Cu4AuU [No. 216], neutral Cu-on-U antisite defect, 24-atom cell by DFT (PBEsol) (remark: not the ground state) -> density of electronic states g(E) within roughly 0.4 eV on either side of the Fermi level 1.229 states/eV per atom, spin polarisation in the vicinity of the Fermi level 57.06 %, total spin moment m_s of the cell 5.212 μ_B, maximum local spin moment 1.533 μ_B
Li5AgV2S6Se2 [Cm] by HSEsol (remark: doubtful: it includes the strain energy of another functional's geometry) -> energy relative to the composition-weighted average of Ag3VS3Se and Li3VS3Se in their R3m forms -6.512 meV/atom
ordered Mg0.25Cd0.75S0.25Se0.75 [No. 8] by r²SCAN+rVV10 -> theoretical maximum gap around the Fermi energy 1.562 eV, theoretical gap between the highest occupied and lowest unoccupied levels 1.562 eV
(010) La6SbBi5 surface [No. 12], 13.9 Å film by HSE12s -> theoretical band gap 0.00 eV
WNb2TaS8 [No. 25], Br incorporated on the S sublattice (next to 1 Nb and 2 Ta), 1 in 16 by HISS+SOC -> density of electronic states g(E) within roughly 0.4 eV on either side of the Fermi level 0.283 states/eV per atom
ordered NbMoS3.5Se0.5 [No. 156], neutral missing S atom (site 7 of 7), 36-atom cell by DFT (r2SCAN) -> density of electronic states g(E) within roughly 0.4 eV on either side of the Fermi level 0.352 states/eV per atom
Al5As3Sb2 [Imm2], (010) surface, 10.4 Å film by optPBE-vdW -> E_vac − E_VBM 5.25 eV
Ga2SnBi2 [I4/mmm] by HISS -> theoretical band gap 0.00 eV
YScPt [P31m], Zr substituting for Y, 1 in 9 by PET-OMAD-S (machine-learned potential) -> substitution energy 0.51 eV
Hf6HgBi2 [P-62m] by PET-OMAD-S (machine-learned potential) -> enthalpy of formation -0.16 eV/atom
Ca3La4 [I4/mmm], (101) surface, 3.7 Å film by hybrid DFT (HSE06) (remark: doubtful: it includes the strain energy of another functional's geometry) -> surface energy γ 0.64 J m⁻²
(10-10) Sn2IrLa6 surface [No. 189], 14.7 Å film by PET-OMat-S (machine-learned potential) -> surface energy γ 0.65 J m⁻²
In5S7 [C2/m], Te substituting for S (site 3 of 4), 1 in 21 by HISS -> density of electronic states g(E) within roughly 0.4 eV on either side of the Fermi level 0.078 states/eV per atom
SrZr2Pt2 [I4/mmm] by r²SCAN+D3(BJ)+SOC -> density of electronic states g(E) within roughly 0.4 eV on either side of the Fermi level 0.539 states/eV per atom
CuSc6Se2 [No. 189] by MACE-MPA-0 (machine-learned potential) -> enthalpy of formation -0.72 eV/atom
(001) PdZrSb surface [No. 62], 4.0 Å film by mBEEF (remark: doubtful: it includes the strain energy of another functional's geometry) -> surface energy γ 1.45 J m⁻²